compound & symmetry & functional & remark & result \\
\hline
hexagonal SrPd$_{2}$Pt$_{3}$ & P6/mmm & r2SCAN & - & C$_{11}$ 242 GPa; C$_{12}$ 106 GPa; C$_{13}$ 108 GPa; C$_{33}$ 299 GPa; C$_{44}$ 66.6 GPa \\
Ti6RhP2 & P-62m & r2SCAN & - & C$_{11}$ 271 GPa; C$_{12}$ 110 GPa; C$_{13}$ 117 GPa; C$_{33}$ 213 GPa; C$_{44}$ 94.6 GPa \\
hexagonal TaRu$_{3}$ & P6$_{3}$/mmc & r2SCAN & - & C$_{11}$ 392 GPa; C$_{12}$ 262 GPa; C$_{13}$ 216 GPa; C$_{33}$ 500 GPa; C$_{44}$ 110 GPa \\
tau-boride Co$_{21}$Al$_{2}$B$_{6}$ & - & r2SCAN & - & C$_{11}$ 312 GPa; C$_{12}$ 190 GPa; C$_{44}$ 123 GPa \\
monoclinic ordered MgSnAs$_{1.5}$P$_{0.5}$ & C2 & r²SCAN+rVV10 & - & C$_{44}$ 33.4 GPa; C$_{55}$ 22.5 GPa; C$_{66}$ 35.8 GPa; C$_{15}$ -10.5 GPa; C$_{25}$ 1.0 GPa; C$_{35}$ 9.8 GPa \\
ScTiIrGa & P4mm & r2SCAN & elastically unstable & C$_{11}$ 127 GPa; C$_{12}$ 165 GPa; C$_{13}$ 106 GPa; C$_{33}$ 142 GPa; C$_{44}$ 59.3 GPa; C$_{66}$ 62.8 GPa \\
Sc2Ni2Cu & Immm & r2SCAN & - & C$_{11}$ 184 GPa; C$_{12}$ 117 GPa; C$_{13}$ 85.3 GPa; C$_{22}$ 177 GPa; C$_{23}$ 80.5 GPa; C$_{33}$ 176 GPa \\
tetragonal La$_{8}$Rh$_{5}$Ir & I-4 & r2SCAN & - & C$_{16}$ -0.9 GPa \\
ushkovite (MgFe$_{2}$(PO$_{4}$)$_{2}$(OH)$_{2}$·8H$_{2}$O) & - & r²SCAN+U & - & C$_{45}$ -2.3 GPa; C$_{46}$ -1.6 GPa; C$_{56}$ 2.4 GPa \\
monoclinic PtSnSe$_{4}$ & P2/m & r²SCAN+rVV10 & - & C$_{44}$ 9.3 GPa; C$_{55}$ 16.2 GPa; C$_{66}$ 50.2 GPa; C$_{15}$ 7.5 GPa; C$_{25}$ -7.4 GPa; C$_{35}$ 1.5 GPa \\
monoclinic RbHgF$_{5}$ & C2/m & r2SCAN & - & C$_{46}$ 0.5 GPa \\
monoclinic Sr$_{3}$NiInO$_{6}$ & C2/c & r²SCAN+U & - & C$_{44}$ 52.4 GPa; C$_{55}$ 85.5 GPa; C$_{66}$ 53.9 GPa; C$_{15}$ 27.4 GPa; C$_{25}$ -10.3 GPa; C$_{35}$ 6.2 GPa \\
orthorhombic Ba$_{3}$Al$_{11}$ & Immm & r2SCAN & - & C$_{44}$ 29.5 GPa; C$_{55}$ 40.7 GPa; C$_{66}$ 44.6 GPa \\
tetragonal Mg$_{2}$Zn & I4/mcm & r2SCAN & - & C$_{11}$ 59.5 GPa; C$_{12}$ 53.5 GPa; C$_{13}$ 40.2 GPa; C$_{33}$ 76.2 GPa; C$_{44}$ 30.4 GPa; C$_{66}$ 21.9 GPa \\
monoclinic Sc$_{3}$Ta$_{2}$WC$_{6}$ & C2/m & r2SCAN & - & C$_{44}$ 198 GPa; C$_{55}$ 197 GPa; C$_{66}$ 202 GPa; C$_{15}$ -17.9 GPa; C$_{25}$ 18.1 GPa; C$_{35}$ 0.0 GPa \\
monoclinic La$_{6}$As$_{3}$PSe$_{2}$ & C2/m & r²SCAN+rVV10 & - & C$_{11}$ 167 GPa; C$_{12}$ 26.2 GPa; C$_{13}$ 30.6 GPa; C$_{22}$ 131 GPa; C$_{23}$ 68.1 GPa; C$_{33}$ 124 GPa \\
Heusler MgNi$_{2}$In & - & r2SCAN & - & C$_{11}$ 141 GPa; C$_{12}$ 112 GPa; C$_{44}$ 87.9 GPa \\
monoclinic Mn$_{2}$Fe & C2/c & r2SCAN & - & C$_{46}$ 1.4 GPa \\
orthorhombic ZrNiRhPt & Pmmm & r2SCAN & - & C$_{11}$ 338 GPa; C$_{12}$ 167 GPa; C$_{13}$ 168 GPa; C$_{22}$ 315 GPa; C$_{23}$ 151 GPa; C$_{33}$ 328 GPa \\
Ca2FeSi2 & C2/m & r2SCAN & - & C$_{44}$ 52.9 GPa; C$_{55}$ 46.8 GPa; C$_{66}$ 53.5 GPa; C$_{15}$ -14.1 GPa; C$_{25}$ 6.9 GPa; C$_{35}$ -5.3 GPa \\
hexagonal CaCdPb & P-62m & r2SCAN & - & C$_{11}$ 71.1 GPa; C$_{12}$ 28.3 GPa; C$_{13}$ 28.7 GPa; C$_{33}$ 75.9 GPa; C$_{44}$ 29.3 GPa \\
Nb2WO6 & P42/mnm & r²SCAN+U & - & C$_{11}$ 309 GPa; C$_{12}$ 237 GPa; C$_{13}$ 196 GPa; C$_{33}$ 312 GPa; C$_{44}$ 89.8 GPa; C$_{66}$ 236 GPa \\
orthorhombic EuBi$_{2}$S$_{4}$ & Pnma & r2SCAN & - & C$_{11}$ 98.0 GPa; C$_{12}$ 37.6 GPa; C$_{13}$ 38.7 GPa; C$_{22}$ 95.7 GPa; C$_{23}$ 41.6 GPa; C$_{33}$ 89.4 GPa \\
monoclinic C$_{6}$H$_{14}$Cl$_{2}$MnN$_{2}$O$_{4}$ & P2$_{1}$ & r²SCAN+rVV10 & - & C$_{44}$ 6.6 GPa; C$_{55}$ 9.7 GPa; C$_{66}$ 9.5 GPa; C$_{15}$ 3.8 GPa; C$_{25}$ 1.2 GPa; C$_{35}$ 1.8 GPa \\